Calculated properties

Formula; Space group; System; Theory; Cleaving energy [J/m2]
monoclinic In2Ga2SSe3; Cm; sheet, 1 layer; PET-OMAD-S+D3(BJ) (machine-learned potential); 0.48
monoclinic W3MoS7Te; Cm; sheet, 1 layer; r2SCAN+D3(BJ); 0.43
rhombohedral C; R-3m; sheet, 2 layers; rev-vdW-DF2; 0.39
monoclinic TaSe2; C2/m; sheet, 2 layers; PBE+D3(BJ); 0.65